monoclinic AlIn₂AsSb₂ (No. 6), neutral Al_{As} (next to 2 Al and 2 In), 24-atom supercell
functional: PBEsol
calculated E_gap (HOMO-LUMO): 0.000 eV

trigonal VCsS₂O₈ (No. 147), neutral Sᵢ, 36-atom supercell
functional: HSE06
calculated E_gap (HOMO-LUMO): 2.794 eV
total spin moment ms of the cell: 6 μ_B
maximum site-projected spin moment: 1.666 μ_B

monoclinic In₁₆P₄SnAs₁₁ (No. 3)
functional: LDA
calculated E_gap (HOMO-LUMO): 0.000 eV

orthorhombic Al₄P₂AsSb (No. 38), neutral V_{As}, 32-atom supercell
functional: PBEsol+D3(BJ)
remark: doubtful: the moment doesn't fit the electron count, so bands are partly filled on this k-mesh
calculated E_gap (HOMO-LUMO): 0.000 eV